Computed values

DFT (PBE) run on GaInSb2 in P3m1 (remark: doubtful) finished: C44 = 18.72 GPa, polycrystalline Poisson's ratio ν (Hill average) = 0.260, Vickers hardness (empirical model) = 3.445 GPa, polycrystalline P-wave velocity = 3.643 km s⁻¹, polycrystalline transverse sound velocity = 2.075 km s⁻¹, Debye temperature derived from elastic moduli = 212.9 K